DFT results

formula & space group & method & reflectivity at 450 nm [%] & reflectivity at 550 nm [%] & reflectivity at 633 nm [%] & reflectivity at 650 nm [%] \\
\hline
F6Fr2Gd & P-62m & r2SCAN meta-GGA & 4 & 3 & 2 & 2 \\
Sr2Rh4AuSn3 & P-4m2 & r2SCAN meta-GGA & 50 & 53 & 57 & 57 \\
Ag5Ca6Sn & Immm & r2SCAN meta-GGA & 46 & 54 & 64 & 65 \\
NaAg3Cl6 & Cmmm & r2SCAN+rVV10 & 12 & 15 & 13 & 11 \\
Ge3Lu5 & P63/mcm & r2SCAN meta-GGA & 47 & 49 & 49 & 49 \\
B2CaLaPd2Pt6 & P6/mmm & r2SCAN meta-GGA & 51 & 55 & 58 & 58 \\
Y3IrPd2In3 & P-62m & r2SCAN meta-GGA & 49 & 45 & 47 & 48 \\
Cu3Sc4Zn & Pmmm & r2SCAN meta-GGA & 36 & 38 & 43 & 45 \\
CMo2PrSi2 & P4/mmm & r2SCAN meta-GGA & 45 & 50 & 55 & 55 \\
LaTlZn & P63/mmc & r2SCAN meta-GGA & 47 & 50 & 54 & 54 \\
La5Ru2Ge & I4/mcm & r2SCAN meta-GGA & 57 & 59 & 58 & 58 \\
MgPd2Te & P4/mmm & r2SCAN meta-GGA & 47 & 47 & 45 & 45 \\
Ir3NbV2 & P4/mmm & r2SCAN meta-GGA & 61 & 60 & 59 & 58 \\
CaAgGa & P-6m2 & r2SCAN meta-GGA & 68 & 59 & 53 & 59 \\
Al4HfNi2Zn & I4/mmm & r2SCAN meta-GGA & 47 & 46 & 47 & 47 \\
CuIrRh2Y4 & P4/mmm & r2SCAN meta-GGA & 38 & 40 & 55 & 57 \\
AgRhZn2 & P4/mmm & r2SCAN meta-GGA & 50 & 61 & 59 & 59 \\
AlNi & Pmmn & r2SCAN meta-GGA & 42 & 43 & 42 & 42 \\
Ta2NiRh & P4mm & r2SCAN meta-GGA & 60 & 53 & 56 & 56 \\
Ga3Ti & Pm-3m & r2SCAN meta-GGA & 50 & 54 & 48 & 48 \\
BCs2H4 & P21/m & r2SCAN+rVV10 & 1 & 4 & 14 & 15 \\
Co2PtTe4 & Fd-3m & r2SCAN meta-GGA & 46 & 50 & 50 & 50 \\
AlNb6V & Cmmm & r2SCAN meta-GGA & 54 & 60 & 64 & 64 \\
TaZnGa2 & P4/mmm & r2SCAN meta-GGA & 43 & 48 & 56 & 58 \\
InNbZr2 & P4/mmm & r2SCAN meta-GGA & 55 & 49 & 47 & 48 \\
Sr2MgGa3Ge4 & P-4m2 & r2SCAN meta-GGA & 57 & 52 & 48 & 48 \\
CaSb5Sc4 & Immm & r2SCAN+rVV10 & 42 & 40 & 40 & 40 \\
As2NNi2Sr2 & C2/m & r2SCAN meta-GGA & 33 & 35 & 46 & 48 \\
CaScNi4 & F-43m & r2SCAN meta-GGA & 51 & 61 & 58 & 58 \\
HfPd9Zn2 & P4/mmm & r2SCAN meta-GGA & 65 & 63 & 52 & 51 \\
CrFeRh6 & P4/mmm & r2SCAN meta-GGA & 72 & 73 & 75 & 75 \\
InNi2Sc2 & Cmmm & r2SCAN meta-GGA & 52 & 49 & 52 & 53 \\